## NbIr3 (Pm-3m), +2% uniaxial strain along [111]
PBEsol+DMFT results
calculated E_gap: 0.0 eV

## trigonal BaOSeZn (P3m1)
HSE06 hybrid DFT results
calculated E_gap: 3.0 eV